Simulation summary

Ga5In2PSb6 [R3m] was studied in PBEsol, where its heat of formation equals -0.08 eV atom⁻¹.

HfBaAsPO8 [Cm] (+0.8% biaxial strain in the (100) plane) was studied in mBJ (remark: doubtful), where its directionally averaged hole effective mass (harmonic mean) equals 6.022 m_0.

InAl3Sb3As [P3m1] (-1% biaxial strain in the (11-20) plane) was studied in MS-B86bl, where its atomic volume equals 29.2 A^3/atom.

Within r²SCAN, TaBiCa2O6 [Amm2] is found to have a heat of formation of -2.64 eV atom⁻¹.

AsSe2 [C2/m] (at 4 GPa) was studied in HSE06+D3(BJ), where its calculated E_g (direct) equals 1.123 eV.

Within r²SCAN, GaCuBr4 [I-4] is found to have a conduction-band effective mass of 0.45 m_0.

Within LDA, Zn2Rh3Sb [P-3m1] (-0.8% uniaxial strain along [11-20]) is found to have an atomic volume of 14.1 A^3/atom.

HgZn7S7Se [P3m1] was studied in PBEsol, where its median optical transition energy E_med equals 5.563 eV.